crystal; symmetry; system; functional; remark; result
Al4RuFeTi2; P-4m2, No. 115; -; AM05; -; mixing energy relative to TiRuAl2 and TiFeAl2 in the F-43m structure 2.559 meV per atom
In2Ti6N; Fm-3m, No. 225; -; DFT (r2SCAN); -; formation energy -0.62 eV atom⁻¹
(110) Sc2Sr2O5 surface; C2/m, No. 12; film thickness 7.7 Å; HISS; -; calculated band gap 4.55 eV
Sc2PBi; R-3m, No. 166; Zr_Sc, 1 of 14 replaced; hybrid DFT (HSE06); -; near-Fermi-level density of states (DOS, window half-width ≈ 0.4 eV) 0.274 states/eV per atom
HfTa3C4; Cmmm; neutral Ta-on-Hf antisite, 32-atom cell; optB88-vdW; -; near-Fermi-level density of states (DOS, window half-width ≈ 0.4 eV) 0.304 states/eV per atom
Ni2Co3Ru2; R3m, No. 160; -; PET-OMat-S (machine-learned potential); -; bulk modulus 196 GPa
ordered Ta0.5Nb0.5Ru3; I4/mmm, No. 139; neutral V_Ta, 32-atom supercell; r2SCAN+SOC; -; near-Fermi-level density of states (DOS, window half-width ≈ 0.4 eV) 1.112 states/eV per atom
Al2S2Se; I41md, No. 109; -; DSH; -; calculated band gap 4.55 eV
H-phase AlTi2C; -; Cl_C, 1 of 8 replaced; hybrid DFT (HSE06); -; near-Fermi-level density of states (DOS, window half-width ≈ 0.4 eV) 0.338 states/eV per atom
(110) NiRu4Hf5 surface; P4/mmm, No. 123; film thickness 9.0 Å; r2SCAN+rVV10; -; WF 4.44 eV
Au8Pd3; C2/m, No. 12; -; r2SCAN+D3(BJ); -; calculated band gap 0.00 eV
PdRh2Ru; P4/mmm, No. 123; -; r2SCAN+SOC; -; formation energy 0.03 eV atom⁻¹
HgAg2SiSe3Te; Cm, No. 8; S_Se (site 2 of 2), 1 of 12 replaced; hybrid DFT (HSE06); -; "calculated maximum gap around the Fermi energy 0.847 eV; calculated electronic gap between occupied and empty levels 0.847 eV"
VSb2Se4; P-1, No. 2; W_V (site 1 of 2), 1 of 4 replaced; rVV10; -; substitution energy 2.53 eV
Ag2GeSTe2; Cmc21; (010) surface, 7.3 Å film; hybrid DFT (HSE06); -; "average nearest-neighbor distance ⟨d_NN⟩ 2.466 Å; slab thickness between the outermost nuclei 4.796 Å; minimum nearest-neighbour distance 2.110 Å"
AlY2LaC; P2/m, No. 10; -; DFT (PBEsol); -; near-Fermi-level density of states (DOS, window half-width ≈ 0.4 eV) 0.603 states/eV per atom
(100) AlCu2TeSe2 surface; Cmc21, No. 36; film thickness 17.7 Å; DFT (PBEsol); -; WF 5.41 eV
Al6InYN8; Pm, No. 6; neutral V_Al (site 2 of 6), 32-atom supercell; PBEsol+SOC; -; "total spin magnetic moment of the cell 1.001 μ_B; maximum spin magnetic moment on a single atom 0.423 μ_B; max. abs. orbital moment on a single atom 0.002 μ_B"
ZrTiPd; P4/mmm; (110) surface, 9.0 Å film; hybrid DFT (HSE06); doubtful: it includes the strain energy of another functional's geometry; surface formation energy 1.89 J/m²
LaAgPb; P63mc; (11-20) surface, 9.7 Å film; HISS+SOC; doubtful: it includes the strain energy of another functional's geometry; surface formation energy 1.03 J/m²
ordered ScGa2Al0.5In0.5O6; C2, No. 5; -; DFT (PBEsol); -; V/N 11.4 Å3/atom
(101) AgFeZr4 surface; P4/mcc, No. 124; film thickness 8.4 Å; DFT (r2SCAN); -; near-Fermi-level density of states (DOS, window half-width ≈ 0.2 eV) 1.028 states/eV per atom
(001) SnNbZr surface; I4/mmm, No. 139; film thickness 15.4 Å; DFT (r2SCAN); -; WF 3.53 eV
CuTi5Sb2; I4/mcm, No. 140; -; DFT (r2SCAN); -; near-Fermi-level density of states (DOS, window half-width ≈ 0.4 eV) 1.055 states/eV per atom
Al2Ga4AsSb5; P1, No. 1; In_Ga (next to 4 Sb), 1 of 12 replaced; PET-MAD-S 1.6 (machine-learned potential); -; substitution energy 0.15 eV
ordered In0.5Ga0.5BN2; I-42m, No. 121; neutral Ga_In, 72-site supercell, all Δμ = 0 relative to the elemental phases; hybrid DFT (HSE06); -; energy of formation -2.49 eV
VTaGe; P4/nmm, No. 129; neutral Vac_Ge, 24-atom supercell; DFT (r2SCAN); -; "average outward relaxation of the first-neighbor shell around the defect -0.074 Å; maximum displacement of a host atom from its unrelaxed position 0.149 Å"
(010) ordered CdS0.5Se0.5 surface; Pmmn, No. 59; film thickness 11.0 Å; HISS; -; calculated band gap 1.21 eV
MgTi3O6; R-3; (11-20) surface, 10.3 Å film; HISS; -; CBM depth below vacuum 3.34 eV
ordered Si0.5Ge0.5; Pmm2, No. 25; neutral V_Si (site 4 of 5), 64-atom supercell; DFT (r2SCAN); -; maximum displacement of a host atom from its unrelaxed position 2.000 Å
IrRb2ClBr5; I4mm, No. 107; -; DFT (LDA); doubtful: the smearing may have much effect on the result; magnetic moment per atom 0.00 Bohr magnetons per atom
Sc2Y2CSb2; I4/mmm, No. 139; neutral V_C, 35-site supercell, all Δμ = 0 relative to the elemental phases; DFT (PBEsol); -; energy of formation 1.60 eV